Simulation summary

Task: estimate the DD-PBE0 + transition-state theory with r2SCAN prefactors result for V_O defect in amorphous InGaZnO4 with a low density of 5.24 g/cm³ (N = 168 atoms, sample 7) (remark: a learned potential made the glass; not checked against measurements; corrected for the glass's own relaxation; a lower path may be missing).
Answer: log D (base 10, D in cm²/s) at 100 °C with EF pinned at the CBM and trapping in the 0 charge state -37.0, log D (base 10, D in cm²/s) at 200 °C with EF pinned at the CBM and trapping in the 0 charge state -29.3, log D (base 10, D in cm²/s) at 300 °C with EF pinned at the CBM and trapping in the 0 charge state -24.2 and log D (base 10, D in cm²/s) at 400 °C with EF pinned at the CBM and trapping in the 0 charge state -20.6